Simulation summary

Ca2Cu3Si5 [Pm] | DFT-r2SCAN | enthalpy of formation -0.34 eV per atom
Lu6UO12 [R-3] | DFT-r2SCAN | lattice thermal conductivity along the a axis at 300 K from the Boltzmann transport equation with r2SCAN 4.74 W/(m·K) | component of the lattice thermal conductivity tensor along b at 300 K (DFT-r2SCAN, BTE) 4.74 W/(m·K) | c-axis phonon thermal conductivity κph at T = 300 K (Boltzmann transport equation, r²SCAN meta-GGA) 6.28 W/(m·K) | phonon MFP at 50% of cumulative κL at 300 K from the Boltzmann transport equation with r2SCAN 82.8 nm | r2SCAN-BTE orientationally averaged lattice thermal conductivity at 300 K in the isotopically pure limit 5.25 W/(m·K) | r2SCAN BTE 4ph share of heat-carrying phonon scattering at T = 300 K 15.4 %
BeZn3S4 [I-42m] | DFT-HSE06 | calculated min. direct gap 4.05 eV
Pt2NiSc4 [I4/mmm] | DFT-r2SCAN (remark: the magnetic order is undecided) | magnetic moment per atom 0.00 μB/atom
Sr4PtCu3 [Pmm2], wavelength: 633, thickness: 10 | PBEsol, for the best-conducting or the mean polarisation | first plasmon energy Ep (best-conducting or mean polarisation) 6.57 eV
InCa2SbN4 [Pmn2_1] | DD-r2SCANH with spin-orbit coupling | calculated bandgap 2.35 eV
ThP2S6 [P4_2/m] | r2SCAN+rVV10 | volume per atom 26.2 Å3/atom
RhMg2Ce [Cmcm] | DFT-r2SCAN (remark: the magnetic order is undecided) | maximum local moment m_max 0.86 Bohr magnetons | magnetic polarization J 0.01 T | magnitude of the spin polarisation P at the Fermi energy 0.00 % | energy change from FM to the most stable non-FM ordering -2 meV per magnetic atom